{"compound": "KGaHfCl6", "space_group": "P-31c, #163", "method": "r2SCAN+rVV10", "calculated lowest direct bandgap [eV]": 3.40, "calculated band gap in the presence of spin-orbit coupling [eV]": 3.22}
{"compound": "MgMn4O8", "space_group": "C2/m", "method": "r2SCAN+U", "hole effective mass at 12 degrees from the direction perpendicular to the ab plane [mₑ]": 1.6, "b-axis hole effective mass [mₑ]": 3.9, "m_h* (12° from a) [mₑ]": 40}
{"compound": "C28H24N2O4S4", "space_group": "P-1", "method": "r2SCAN+rVV10", "N 2p PDOS per atom integrated over occupied states": 3.0, "normalized first moment of the occupied N 2p projected density of states about the VBM [eV]": -5.47, "S 3p PDOS per atom integrated over occupied states": 3.7, "normalized first moment of the occupied S 3p projected density of states about the VBM [eV]": -4.35}
{"compound": "ErZn2", "space_group": "Imma, #74", "method": "DFT (r2SCAN)", "Er 5d PDOS per atom integrated over occupied states": 2.7, "occupied Er 5d band center relative to the Fermi level [eV]": -2.02, "Zn 3d PDOS per atom integrated over occupied states": 9.9, "occupied Zn 3d band center relative to the Fermi level [eV]": -7.28}
{"compound": "BaCa(O2)2", "space_group": "P-1", "method": "DFT (r2SCAN)", "hydrostatic pressure coefficient of the energy gap [meV/GPa]": 36.4, "calculated band-gap deformation potential dE_g/d ln V [eV]": -2.97, "calculated dE_g^dir/d ln V [eV]": -2.97, "B [GPa]": 81.5}
{"compound": "GeTa2Te4", "space_group": "P21/c, #14", "method": "r2SCAN+rVV10", "DOS(E_F) (with SOC) [per eV per atom]": 0.03}
{"compound": "Cs3(BH4)(B12H12)", "space_group": "P23, #195", "method": "DFT (r2SCAN)", "mass density [g/cm^3]": 1.94}
{"compound": "CsCdRuCl6", "space_group": "C2, #5", "method": "r2SCAN+rVV10", "on-site magnetic moment m_Ru [μB]": 0.73}
{"compound": "orthorhombic dysprosium manganite", "method": "r2SCAN+U", "valence-band effective DOS at 300 K [per cm³]": 1.1e+20, "VB1–VB2 splitting in the spin channel of the VBM [eV]": 0.55, "energy separation between the spin-up and spin-down valence-band maxima [eV]": 1.71}
{"compound": "cubic manganese hexafluorozirconate", "method": "r2SCAN+U", "mean Bader charge on manganese atoms [e]": 1.71, "mean Bader charge on zirconium atoms [e]": 2.91, "mean Bader charge on fluorine atoms [e]": -0.77}
{"compound": "SnGeSe4", "space_group": "P-42c", "method": "r2SCAN+rVV10", "Sn 5s PDOS per atom integrated over occupied states": 1.3, "normalized first moment of the occupied Sn 5s projected density of states about the VBM [eV]": -7.94, "Sn 5p PDOS per atom integrated over occupied states": 2.0, "Ge 4s PDOS per atom integrated over occupied states": 1.3, "normalized first moment of the occupied Ge 4s projected density of states about the VBM [eV]": -9.57, "Ge 4p PDOS per atom integrated over occupied states": 2.3}
{"compound": "Hf2NbBi", "space_group": "P4/mmm, #123", "method": "DFT (r2SCAN)", "CIELAB lightness": 76, "redness (a*)": 3, "color parameter b*": 2, "C* (CIELAB color)": 3}